Relaxed structures from a DFT study of a Si vacancy near the interface of SiO2 on Si(111)

They can include metastable forms and reference structures, such as a clean host or a free molecule. Learned potentials proposed many of the starting structures, and made any amorphous part.

A periodic cell (H6O85Si181, charge -4), relaxed in r2SCAN:
272
Lattice="11.5491 0 0 0 13.3358 0 -0.2515 0.7446 30.4363" pbc="T T T"
Si 9.691 3.331 0.512
Si 7.636 0.178 0.689
Si 1.825 3.237 0.732
Si 5.6 10.291 0.713
Si 9.613 10.447 0.711
Si 3.794 0.386 0.812
Si 5.662 3.626 0.843
Si 0.017 6.888 0.752
Si 3.66 6.915 0.763
Si 1.757 10.512 0.768
Si 11.504 1.594 0.932
Si 7.666 6.796 0.859
Si 7.645 9.169 1.335
Si 7.635 2.454 1.383
Si 9.66 5.628 1.442
Si 9.714 12.744 1.443
Si 1.828 5.592 1.49
Si 3.648 9.207 1.484
Si 11.472 9.185 1.475
Si 5.68 12.495 1.493
Si 1.701 12.849 1.464
Si 5.641 5.856 1.582
Si 3.81 2.508 1.757
Si 11.478 2.348 3.58
Si 7.617 9.139 3.741
Si 7.655 2.443 3.778
Si 1.835 5.732 3.846
Si 9.603 5.747 3.805
Si 3.749 9.144 3.839
Si 11.467 9.149 3.829
Si 1.856 12.525 3.804
Si 9.528 12.487 3.777
Si 5.674 5.807 3.914
Si 5.689 12.476 3.851
Si 3.771 2.457 4.048
Si 9.585 1.356 4.598
Si 11.476 4.546 4.564
Si 7.639 4.674 4.582
Si 1.828 7.989 4.593
Si 9.538 8.002 4.566
Si 5.697 8.051 4.611
Si 3.746 11.374 4.623
Si 7.629 11.35 4.588
Si 11.465 11.392 4.583
Si 1.783 1.364 4.682
Si 5.739 1.35 4.667
Si 3.761 4.697 4.718
Si 7.635 4.689 6.95
Si 11.475 4.651 6.936
Si 9.54 8.014 6.946
Si 11.464 11.363 6.949
Si 1.825 1.348 7.029
Si 5.72 1.34 7.014
Si 9.544 1.354 6.961
Si 3.769 4.697 7.048
Si 1.841 8.009 6.952
Si 5.699 8.045 6.976
Si 7.621 11.342 6.954
Si 3.761 11.361 6.988
Si 11.468 6.887 7.725
Si 1.825 10.233 7.743
Si 3.769 0.246 7.791
Si 7.639 0.22 7.77
Si 11.444 0.231 7.791
Si 1.835 3.574 7.795
Si 5.718 3.578 7.759
Si 9.548 3.572 7.751
Si 3.772 6.928 7.772
Si 7.615 6.911 7.759
Si 9.549 10.239 7.751
Si 5.695 10.26 7.774
Si 1.849 3.581 10.142
Si 5.732 3.578 10.106
Si 9.555 3.584 10.103
Si -0.06 6.907 10.097
Si 3.78 6.915 10.122
Si 7.624 6.914 10.133
Si 1.829 10.221 10.102
Si 9.556 10.244 10.123
Si 5.704 10.253 10.134
Si 7.629 13.556 10.123
Si 11.446 13.559 10.15
Si 3.776 13.581 10.159
Si 7.651 2.444 10.88
Si -0.084 2.462 10.892
Si 3.802 2.496 10.887
Si 1.864 5.801 10.914
Si 5.696 5.788 10.907
Si 9.569 5.809 10.883
Si -0.088 9.11 10.929
Si 3.769 9.136 10.882
Si 7.636 9.142 10.914
Si 1.837 12.437 10.883
Si 5.707 12.464 10.938
Si 9.526 12.451 10.96
Si 7.67 2.439 13.23
Si -0.07 2.467 13.236
Si 3.821 2.527 13.236
Si 9.592 5.811 13.234
Si 3.768 9.134 13.224
Si 1.825 12.42 13.23
Si 1.884 5.802 13.281
Si 5.695 5.778 13.271
Si -0.099 9.105 13.313
Si 7.645 9.146 13.279
Si 5.704 12.466 13.304
Si 9.501 12.463 13.337
Si 1.9 1.343 13.832
Si 7.675 4.671 13.922
Si 5.706 8.021 13.942
Si 5.727 1.385 14.005
Si -0.039 4.678 14.021
Si 1.875 8.021 14.049
Si 3.768 11.334 14.017
Si 9.587 1.365 14.103
Si 9.52 7.987 14.125
Si -0.116 11.341 14.053
Si 3.784 4.709 14.18
Si 7.595 11.329 14.179
Si 1.943 1.323 16.117
Si 7.712 4.643 16.239
Si 5.728 1.402 16.346
Si 5.705 8.023 16.263
Si 0.003 4.683 16.375
Si 1.899 8.033 16.408
Si 3.743 11.328 16.365
Si 11.377 11.343 16.411
Si 9.62 1.395 16.496
Si 9.489 7.927 16.524
Si 3.789 4.717 16.63
Si 7.556 11.309 16.603
Si 0.076 13.6 17.044
Si 3.82 13.569 17.027
Si 5.821 3.624 17.147
Si 1.77 10.27 17.098
Si 7.621 13.625 17.139
Si 1.841 3.421 17.151
Si 9.633 3.662 17.232
Si 7.466 6.772 17.151
Si -0.02 6.907 17.155
Si 3.864 7.034 17.303
Si 5.562 10.14 17.262
Si 9.503 10.147 17.303
H 3.774 13.609 18.511
O 0.525 13.755 18.649
O 1.576 2.946 18.745
O 6.943 6.453 18.725
O 1.639 10.339 18.744
O 7.418 0.519 18.776
O 6.164 3.851 18.772
O 9.741 3.893 18.889
O 4.137 7.43 18.926
O 5.24 9.85 18.894
O 9.575 9.951 18.973
Si 1.178 1.596 19.544
Si 0.155 6.834 19.48
Si 6.579 5.154 19.646
Si 4.524 8.729 19.845
H 1.181 5.858 19.922
O 10.232 6.294 20.026
O 0.578 8.302 20.11
O 7.953 11.657 20.088
Si 7.998 13.265 20.136
Si 9.532 4.827 20.203
Si 1.596 9.575 20.153
O 2.463 1.01 20.34
Si 8.906 10.385 20.371
O 9.51 13.765 20.361
O 7.938 4.883 20.492
O 3.126 9.194 20.528
O 0.084 1.921 20.694
O 5.316 5.367 20.664
O 5.517 8.507 21.141
O 7.99 9.246 21.065
O 1.095 10.643 21.263
Si 10.608 0.912 21.428
O 7.143 13.778 21.376
O 10.194 4.202 21.528
O 10.032 10.759 21.458
O 4.696 1.335 21.581
Si 3.1 1.424 21.752
Si 6.697 9.187 22.039
Si -0.133 11.324 22.046
O -0.155 12.94 21.963
O 2.693 2.95 22.138
Si 5.169 5.54 22.264
Si 6.007 0.882 22.389
O 9.959 1.808 22.624
O 1.372 6.934 22.577
O 6.292 10.663 22.584
O 6.61 6.134 22.668
O 3.916 6.479 22.729
Si 10.428 3.356 22.869
H 0.621 7.394 22.955
O 2.57 13.793 22.955
O 5.066 4.146 23.084
O 6.594 2.064 23.299
O 0.413 3.329 23.292
O 5.608 13.017 23.364
Si 1.984 3.4 23.53
O 7.075 8.446 23.452
Si 2.527 6.404 23.585
O -0.02 10.92 23.597
Si 6.05 11.574 23.896
O 2.373 4.864 24.007
Si 7.001 6.928 24.005
Si 5.986 3.305 24.113
O 9.705 4.071 24.109
Si 2.286 0.773 24.537
O 8.414 6.378 24.604
O 2.428 2.373 24.696
O 7.224 4.116 24.709
O 4.81 11.062 24.792
O 7.355 11.71 24.855
O 0.779 13.732 24.944
Si 8.633 4.809 25.036
O 2.366 7.187 25.002
Si 0.709 10.656 25.004
O 2.284 10.983 24.95
O 5.78 6.653 25.052
H 9.9 13.286 25.184
O 0.603 9.082 25.3
O 5.091 2.846 25.369
O 3.37 13.297 25.421
Si 3.565 11.696 25.611
Si 11.158 13.147 25.919
Si 1.468 7.974 26.1
O 0.019 11.58 26.132
Si 7.542 11.934 26.46
O 9.021 4.689 26.589
Si 5.745 6.305 26.646
O 7.48 13.496 26.844
Si 5.17 3.272 26.936
O 0.332 7.166 26.942
O 8.946 11.27 26.908
O 5.87 4.738 26.997
O 7.031 7.119 27.143
O 2.483 8.604 27.187
O 6.36 11.174 27.221
O 3.775 11.419 27.188
O 4.356 6.787 27.281
O 11.051 13.885 27.343
O 10.974 3.216 27.527
O 3.718 3.337 27.589
O 6.008 2.163 27.732
O 8.575 2.341 27.669
Si 9.45 3.689 27.806
O 10.64 9.39 27.833
O 1.636 1.854 27.894
Si 7.368 1.332 27.965
Si 5.03 10.802 28.026
O 9.466 7.064 28.067
Si 10.908 7.796 28.097
Si 3.744 8.061 28.057
O 4.884 9.197 28.065
Si 0.047 1.847 28.171
Si 9.326 10.298 28.153
Si 7.974 7.643 28.32
O 8.091 9.256 28.332
Si 2.777 2.659 28.715
O 9.252 4.327 29.273
O 7.391 0.741 29.452
O 0.021 7.592 29.538
O 3.323 7.65 29.537
O 9.484 11.188 29.473
O 5.118 11.347 29.52
O 3.572 1.573 29.622
O 2.093 3.858 29.563
O 11.212 1.782 29.72
O 7.274 7.184 29.674
H 1.526 11.161 29.708
H 5.24 4.388 29.795

A periodic cell (H6O85Si181, charge -3, net moment 1 μB), relaxed in r2SCAN:
272
Lattice="11.5491 0 0 0 13.3358 0 -0.2515 0.7446 30.4363" pbc="T T T"
Si 9.698 3.327 0.508
Si 7.643 0.174 0.681
Si 1.832 3.228 0.725
Si 0.026 6.882 0.748
Si 5.606 10.285 0.71
Si 9.623 10.443 0.706
Si 3.803 0.382 0.805
Si 5.67 3.623 0.836
Si 3.668 6.91 0.76
Si 1.768 10.506 0.767
Si 11.509 1.585 0.919
Si 7.676 6.792 0.856
Si 7.655 9.165 1.331
Si 7.642 2.45 1.375
Si 9.67 5.623 1.438
Si 9.722 12.743 1.438
Si 1.836 5.584 1.483
Si 3.657 9.2 1.484
Si 11.482 9.179 1.47
Si 5.689 12.49 1.486
Si 1.712 12.844 1.457
Si 5.651 5.852 1.577
Si 3.819 2.505 1.749
Si 11.488 2.346 3.574
Si 7.628 9.136 3.735
Si 7.665 2.438 3.77
Si 1.844 5.728 3.839
Si 9.613 5.741 3.8
Si 3.759 9.14 3.837
Si 11.477 9.144 3.823
Si 1.866 12.521 3.797
Si 5.699 12.472 3.844
Si 9.538 12.484 3.772
Si 5.683 5.803 3.908
Si 3.781 2.452 4.041
Si 9.595 1.353 4.591
Si 11.486 4.542 4.559
Si 7.647 4.668 4.574
Si 1.838 7.985 4.587
Si 5.707 8.046 4.605
Si 9.547 7.997 4.559
Si 7.638 11.347 4.58
Si 3.755 11.371 4.616
Si 11.475 11.387 4.575
Si 5.748 1.347 4.66
Si 1.792 1.36 4.674
Si 3.77 4.692 4.71
Si 11.483 4.647 6.93
Si 7.642 4.684 6.941
Si 1.848 8.005 6.946
Si 9.547 8.01 6.939
Si 7.63 11.339 6.947
Si 11.471 11.359 6.941
Si 1.833 1.344 7.021
Si 5.729 1.336 7.006
Si 9.552 1.349 6.953
Si 3.776 4.692 7.04
Si 5.707 8.04 6.97
Si 3.77 11.357 6.981
Si 9.553 3.568 7.744
Si 11.474 6.883 7.721
Si 1.832 10.229 7.736
Si 9.555 10.235 7.745
Si 3.777 0.242 7.785
Si 7.646 0.217 7.765
Si 11.452 0.228 7.784
Si 1.841 3.57 7.789
Si 5.725 3.573 7.754
Si 3.778 6.924 7.766
Si 7.622 6.906 7.753
Si 5.702 10.255 7.769
Si 1.851 3.579 10.135
Si 5.733 3.576 10.101
Si 9.555 3.582 10.096
Si -0.06 6.905 10.093
Si 3.782 6.915 10.117
Si 7.626 6.912 10.127
Si 1.831 10.222 10.096
Si 9.557 10.242 10.119
Si 5.706 10.251 10.129
Si 7.632 13.554 10.118
Si 11.449 13.559 10.143
Si 3.78 13.579 10.153
Si 7.65 2.444 10.881
Si -0.086 2.462 10.889
Si 3.801 2.495 10.886
Si 1.864 5.8 10.914
Si 5.695 5.787 10.907
Si 9.568 5.806 10.881
Si -0.086 9.111 10.929
Si 3.768 9.137 10.88
Si 7.636 9.141 10.914
Si 1.838 12.437 10.882
Si 5.709 12.463 10.938
Si 9.527 12.451 10.959
Si 7.665 2.443 13.231
Si -0.077 2.469 13.234
Si 3.816 2.527 13.235
Si 9.588 5.813 13.233
Si 3.764 9.137 13.223
Si 1.826 12.423 13.229
Si 1.88 5.804 13.281
Si 5.691 5.78 13.271
Si -0.1 9.108 13.313
Si 7.641 9.149 13.28
Si 5.705 12.468 13.305
Si 9.5 12.466 13.336
Si 1.891 1.348 13.839
Si 7.669 4.676 13.93
Si 5.7 8.025 13.949
Si 5.72 1.387 14.012
Si -0.046 4.682 14.028
Si 3.765 11.339 14.024
Si 9.578 1.368 14.11
Si 1.87 8.023 14.057
Si 9.515 7.992 14.128
Si 11.429 11.346 14.058
Si 3.776 4.711 14.185
Si 7.592 11.332 14.188
Si 1.93 1.329 16.124
Si 7.701 4.649 16.247
Si 5.695 8.029 16.271
Si 5.716 1.406 16.354
Si -0.008 4.691 16.382
Si 1.888 8.037 16.416
Si 3.735 11.335 16.373
Si 11.37 11.348 16.416
Si 9.607 1.399 16.504
Si 9.48 7.933 16.528
Si 3.779 4.721 16.639
Si 7.551 11.315 16.614
Si 3.804 13.577 17.035
Si 1.762 10.276 17.109
Si 0.064 13.605 17.056
Si 1.828 3.426 17.163
Si 5.811 3.63 17.16
Si 9.621 3.669 17.242
Si 7.455 6.778 17.16
Si -0.031 6.915 17.168
Si 7.608 13.633 17.154
Si 3.853 7.041 17.316
Si 5.553 10.147 17.273
Si 9.497 10.149 17.315
H 3.756 13.62 18.518
O 6.931 6.458 18.728
O 1.627 10.345 18.75
O 0.516 13.761 18.654
O 7.405 0.529 18.786
O 1.56 2.95 18.751
O 6.157 3.858 18.778
O 9.732 3.905 18.892
O 4.128 7.44 18.931
O 5.228 9.857 18.898
O 9.576 9.942 18.977
Si 0.147 6.843 19.495
Si 1.168 1.6 19.558
Si 6.57 5.161 19.657
H 1.176 5.865 19.923
Si 4.516 8.738 19.858
O 10.223 6.302 20.031
O 0.569 8.311 20.115
O 7.958 11.657 20.061
Si 7.992 13.264 20.143
Si 9.525 4.834 20.213
Si 1.586 9.586 20.164
O 2.456 1.011 20.341
Si 8.902 10.386 20.375
O 9.501 13.775 20.364
O 7.931 4.89 20.496
O 3.115 9.204 20.532
O 0.072 1.924 20.701
O 5.307 5.374 20.668
O 5.51 8.517 21.146
O 7.979 9.251 21.063
O 1.084 10.655 21.267
Si 10.595 0.918 21.44
O 7.134 13.75 21.387
O 10.191 4.205 21.531
O 10.023 10.765 21.462
O 4.693 1.321 21.576
Si 3.098 1.419 21.755
Si 6.691 9.197 22.046
O -0.171 12.945 21.973
O 2.696 2.947 22.137
Si -0.143 11.33 22.058
Si 5.163 5.548 22.271
Si 6.002 0.878 22.395
O 9.945 1.818 22.63
O 1.361 6.935 22.581
O 6.29 10.676 22.582
O 6.605 6.147 22.666
O 3.908 6.487 22.727
Si 10.427 3.362 22.876
H 0.611 7.39 22.969
O 2.564 13.789 22.955
O 5.064 4.154 23.09
O 6.595 2.075 23.279
O 0.415 3.323 23.285
O 5.605 13.027 23.387
Si 1.985 3.398 23.529
O 7.069 8.456 23.456
Si 2.52 6.404 23.586
O -0.028 10.918 23.603
Si 6.048 11.578 23.904
O 2.371 4.863 24.002
Si 6.998 6.936 24.007
Si 5.991 3.308 24.109
O 9.716 4.087 24.114
Si 2.282 0.771 24.538
O 8.412 6.386 24.604
O 2.428 2.371 24.695
O 7.231 4.117 24.702
O 4.81 11.059 24.796
O 2.284 10.978 24.948
O 7.357 11.707 24.857
O 0.773 13.734 24.943
Si 8.634 4.818 25.037
O 2.364 7.185 25.003
Si 0.708 10.653 25.009
O 5.778 6.656 25.053
H 9.898 13.274 25.179
O 0.601 9.079 25.304
O 5.102 2.836 25.364
O 3.365 13.294 25.422
Si 3.562 11.693 25.612
Si 11.155 13.143 25.916
Si 1.468 7.971 26.102
O 0.023 11.579 26.137
Si 7.547 11.936 26.46
O 9.021 4.694 26.591
Si 5.745 6.301 26.646
O 7.493 13.499 26.839
Si 5.174 3.264 26.93
O 0.333 7.16 26.943
O 8.95 11.267 26.908
O 5.871 4.732 26.991
O 7.035 7.11 27.143
O 2.484 8.6 27.189
O 6.363 11.185 27.228
O 3.774 11.416 27.189
O 4.358 6.78 27.285
O 11.043 13.885 27.339
O 10.978 3.217 27.525
O 3.721 3.328 27.582
O 6.01 2.159 27.734
O 8.577 2.348 27.675
Si 9.454 3.693 27.803
O 10.644 9.385 27.835
O 1.637 1.845 27.89
Si 7.374 1.332 27.961
Si 5.032 10.799 28.023
O 9.469 7.06 28.074
Si 10.912 7.791 28.097
Si 3.749 8.059 28.053
O 4.891 9.194 28.056
Si 0.047 1.844 28.162
Si 9.329 10.294 28.151
Si 7.977 7.64 28.318
O 8.093 9.253 28.333
Si 2.781 2.649 28.706
O 9.265 4.329 29.275
O 7.398 0.736 29.448
O 0.028 7.587 29.537
O 3.332 7.654 29.537
O 9.491 11.184 29.473
O 5.114 11.336 29.522
O 3.576 1.566 29.617
O 2.1 3.848 29.56
O 11.215 1.776 29.714
O 7.277 7.181 29.675
H 1.541 11.155 29.708
H 5.249 4.385 29.789

A periodic cell (H6O85Si181, charge -2), relaxed in r2SCAN:
272
Lattice="11.5491 0 0 0 13.3358 0 -0.2515 0.7446 30.4363" pbc="T T T"
Si 9.646 3.439 0.611
Si 1.577 10.62 0.64
Si 7.611 0.159 0.71
Si 3.526 0.447 0.722
Si 3.654 7.043 0.746
Si 9.491 10.348 0.71
Si 5.515 10.377 0.683
Si 1.946 3.503 0.759
Si 5.673 3.635 0.844
Si 7.594 6.817 0.845
Si 11.536 6.947 0.756
Si 1.135 13.128 0.866
Si 7.521 9.165 1.309
Si 0.098 2.205 1.427
Si 7.64 2.446 1.413
Si 3.533 9.351 1.419
Si 9.707 12.572 1.416
Si 9.617 5.722 1.461
Si 1.849 5.763 1.503
Si 11.409 9.21 1.472
Si 5.526 12.577 1.466
Si 5.59 5.879 1.571
Si 3.814 2.53 1.742
Si 1.722 12.605 3.55
Si 7.56 9.19 3.715
Si 7.615 2.485 3.792
Si 11.467 2.493 3.781
Si 9.554 5.825 3.818
Si 3.687 9.238 3.782
Si 11.423 9.207 3.821
Si 5.6 12.517 3.82
Si 9.488 12.492 3.752
Si 1.827 5.815 3.857
Si 5.637 5.865 3.9
Si 3.736 2.51 4.033
Si 3.604 11.479 4.535
Si 5.693 1.386 4.649
Si 9.535 1.372 4.575
Si 7.599 4.726 4.574
Si 11.449 4.698 4.618
Si 1.796 8.068 4.579
Si 5.63 8.12 4.573
Si 9.487 8.077 4.556
Si 7.558 11.404 4.554
Si 11.447 11.455 4.558
Si 1.784 1.35 4.657
Si 3.736 4.744 4.711
Si 9.522 1.385 6.94
Si 7.602 4.732 6.936
Si 1.814 8.061 6.937
Si 5.657 8.093 6.941
Si 9.502 8.064 6.933
Si 3.704 11.412 6.918
Si 7.576 11.38 6.923
Si 11.429 11.401 6.92
Si 1.802 1.381 7.005
Si 5.689 1.377 6.995
Si 3.744 4.739 7.038
Si 11.451 4.719 6.97
Si 7.609 0.256 7.746
Si 5.69 3.613 7.745
Si 9.516 3.609 7.73
Si 7.576 6.958 7.734
Si 11.437 6.953 7.727
Si 1.791 10.283 7.725
Si 5.638 10.309 7.732
Si 9.509 10.288 7.73
Si 3.74 0.278 7.77
Si 11.422 0.264 7.772
Si 1.812 3.607 7.778
Si 3.741 6.972 7.755
Si 3.754 0.273 10.136
Si 7.608 0.251 10.102
Si 11.426 0.256 10.131
Si 1.826 3.609 10.124
Si 5.708 3.608 10.092
Si 9.526 3.613 10.081
Si 11.461 6.949 10.093
Si 3.756 6.95 10.105
Si 7.593 6.95 10.108
Si 1.802 10.258 10.083
Si 5.667 10.286 10.098
Si 9.524 10.278 10.103
Si 3.777 2.523 10.878
Si 7.623 2.474 10.875
Si 11.434 2.493 10.878
Si 1.837 5.832 10.902
Si 5.668 5.819 10.898
Si 9.535 5.841 10.865
Si 3.738 9.171 10.871
Si 7.599 9.179 10.897
Si 11.432 9.154 10.926
Si 1.814 12.469 10.877
Si 5.683 12.493 10.924
Si 9.502 12.484 10.951
Si -0.098 2.488 13.222
Si 3.804 2.543 13.227
Si 7.65 2.464 13.226
Si 9.566 5.836 13.217
Si 3.747 9.158 13.214
Si 1.819 12.445 13.223
Si 1.864 5.822 13.266
Si 5.675 5.8 13.263
Si 11.435 9.134 13.309
Si 7.62 9.171 13.265
Si 5.692 12.488 13.292
Si 9.49 12.485 13.329
Si 1.872 1.372 13.838
Si 7.652 4.697 13.937
Si 5.705 1.404 14.021
Si -0.068 4.706 14.019
Si 5.679 8.046 13.952
Si 3.756 11.359 14.031
Si 9.557 1.386 14.116
Si 1.852 8.039 14.054
Si 9.494 8.015 14.123
Si 11.419 11.37 14.067
Si 3.756 4.729 14.178
Si 7.574 11.355 14.186
Si 1.923 1.34 16.121
Si 7.697 4.654 16.256
Si 5.687 8.031 16.273
Si 5.715 1.408 16.367
Si -0.02 4.707 16.37
Si 1.881 8.032 16.413
Si 3.741 11.336 16.382
Si 11.377 11.352 16.427
Si 9.599 1.398 16.514
Si 9.468 7.944 16.525
Si 3.771 4.724 16.631
Si 7.541 11.324 16.613
Si 3.794 13.581 17.032
Si 1.77 10.268 17.113
Si 0.065 13.61 17.066
Si 1.813 3.441 17.157
Si 5.803 3.635 17.165
Si 9.623 3.667 17.246
Si 7.446 6.782 17.172
Si -0.045 6.925 17.171
Si 7.603 13.633 17.186
Si 3.85 7.037 17.321
Si 5.556 10.139 17.296
Si 9.488 10.162 17.306
H 3.745 13.623 18.511
O 0.551 13.767 18.648
O 1.533 2.976 18.739
O 6.923 6.46 18.734
O 7.419 0.505 18.818
O 6.148 3.865 18.776
O 1.678 10.3 18.751
O 9.766 3.888 18.89
O 4.141 7.414 18.933
O 5.261 9.821 18.916
O 9.558 9.959 18.958
Si 0.178 6.817 19.497
Si 1.203 1.609 19.55
Si 6.584 5.155 19.667
H 1.223 5.833 19.865
Si 4.561 8.69 19.881
O 10.27 6.266 20.052
O 0.619 8.275 20.122
O 7.949 11.646 20.127
Si 9.556 4.805 20.222
Si 1.639 9.547 20.172
Si 8.03 13.256 20.178
O 2.539 1.058 20.274
O 9.559 13.733 20.341
Si 8.907 10.366 20.379
O 7.96 4.877 20.468
O 3.166 9.169 20.554
O 0.125 1.889 20.715
O 5.35 5.348 20.71
O 8.027 9.187 21.042
O 5.569 8.429 21.15
O 1.131 10.629 21.25
Si 10.644 0.871 21.436
O 10.06 10.729 21.429
O 7.237 13.819 21.434
O 4.78 1.341 21.543
O 10.188 4.157 21.542
Si 3.182 1.427 21.702
Si -0.11 11.281 22.036
O -0.127 12.896 21.961
O 2.768 2.941 22.116
Si 6.768 9.081 22.061
Si 5.255 5.465 22.325
Si 6.03 0.826 22.415
O 9.996 1.764 22.63
O 1.475 6.866 22.581
O 6.368 10.543 22.617
O 6.721 6.017 22.709
O 4.012 6.408 22.803
Si 10.471 3.31 22.878
O 2.636 13.753 22.856
H 0.71 7.309 22.956
O 5.183 4.053 23.108
O 0.471 3.304 23.235
O 5.566 12.877 23.239
O 7.197 8.322 23.449
O 6.56 1.908 23.471
Si 2.037 3.347 23.512
Si 2.6 6.329 23.623
O -0.013 10.822 23.564
Si 6.066 11.499 23.882
O 2.442 4.789 24.037
O 9.782 3.998 24.144
Si 7.1 6.818 24.05
Si 6.037 3.231 24.211
Si 2.321 0.683 24.44
O 2.448 2.276 24.649
O 8.472 6.245 24.723
O 7.327 3.953 24.83
O 4.838 10.965 24.776
O 0.81 13.599 24.787
O 2.309 10.873 24.895
O 7.348 11.738 24.851
O 2.394 7.1 25.038
Si 0.733 10.552 24.961
Si 8.733 4.674 25.147
O 5.837 6.571 25.055
H 9.926 13.194 25.093
O 0.617 8.983 25.264
O 3.393 13.203 25.33
O 5.063 2.916 25.45
Si 3.575 11.607 25.561
Si 11.202 13.049 25.793
Si 1.485 7.91 26.108
O 0.043 11.49 26.072
Si 7.521 11.938 26.462
O 9.26 4.502 26.667
Si 5.795 6.305 26.665
O 8.937 11.294 26.915
O 7.408 13.493 26.867
Si 5.186 3.344 27.009
O 0.343 7.138 26.977
O 5.994 4.757 27.074
O 7.056 7.176 27.12
O 3.761 11.372 27.147
O 2.502 8.576 27.172
O 6.353 11.139 27.202
O 11.164 13.822 27.191
O 4.397 6.78 27.285
O 1.725 1.987 27.735
O 3.746 3.574 27.656
O 5.932 2.162 27.794
O 8.499 2.307 27.767
O 10.627 9.387 27.806
Si 7.28 1.305 28.008
Si 9.48 3.553 27.993
Si 5.017 10.796 28.01
O 10.951 2.92 28.134
O 9.465 7.056 28.088
Si 10.903 7.8 28.098
Si 3.759 8.047 28.053
O 4.885 9.193 28.108
Si 9.322 10.305 28.146
Si 0.255 1.537 28.24
Si 7.979 7.657 28.327
O 8.092 9.265 28.352
Si 2.756 2.813 28.675
O 9.198 4.332 29.384
O 3.313 7.639 29.531
O 9.465 11.173 29.484
O 5.088 11.403 29.483
O 7.303 14.028 29.487
O 3.547 1.731 29.586
O 1.984 3.936 29.571
O 0.002 7.628 29.552
H 1.352 11.016 29.612
O 0.367 0.851 29.684
O 7.252 7.178 29.665
H 5.265 4.397 29.798
